Task: estimate the PBEsol result for a (110) film of HfZrCSi (about 12 Å thick (on the ordered crystal's own axes), with Ti for the outermost Si).
Answer: mean distance to the nearest neighbour 2.425 Å, height between the outermost atoms 12.03 Å and distance from a replaced site to the nearest atom of the rest of the film 2.708 Å

Task: estimate the AM05 result for a (010)-oriented SnCuPd4 surface (C2/m) (d_slab = 8.6 Å).
Answer: calculated band gap 0.00 eV

Task: estimate the PBEsol result for the point defect C_O in Y3MgO (C2/m) (on 1 of 7 sublattice sites).
Answer: substitution energy 4.90 eV

Task: estimate the optB88-vdW result for Nb3W4 (R3).
Answer: density of states within about 0.4 eV of the Fermi level 0.593 states/eV per atom

Q: What does PBEsol give for the neutral point defect Na_Tl in TlNaS3 (Cm) (30 atoms per supercell, pure elements as reference)?
A: The defect formation energy is -1.17 eV.

Task: estimate the PBEsol result for the neutral point defect K_i in CoMgK2H6 (P-3) (30 atoms per supercell, pure elements as reference).
Answer: defect formation energy 1.87 eV

Q: What does PBEsol give for Ta4BP (I422)?
A: The density of states within about 0.4 eV of the Fermi level is 0.469 states/eV per atom and the energy of mixing from Ta2B and Ta2P in the I4/mcm structure is -21.23 meV/atom.

Task: estimate the r2SCAN result for RhVSb (F-43m).
Answer: volume 18.4 Å³ per atom

Q: What does LDA give for the point defect Y_Ti in anatase titanium dioxide (I41/amd) (on 1 of 18 sublattice sites)?
A: The net spin moment of the cell is 0.999 μB and the largest spin moment on one atom is 0.150 μB.

Task: estimate the TASK result for Mn substituting for Sc (4-fold site) in Sc3Al3N2O6 (C2/m) (1 in 6).
Answer: net spin moment of the cell 4 μB and largest spin moment on one atom 3.983 μB

Task: estimate the r2SCAN result for the point defect Mg_Zn in ZnNiAs (F-43m) (on 1 of 8 sublattice sites).
Answer: lattice constant a 5.627 Å, mean distance from the doped site to its 4 nearest neighbours 2.497 Å and change in volume per atom 0.754 %

Task: estimate the GAM result for a (110) film of ZrTaRu (about 11 Å thick).
Answer: work function 3.88 eV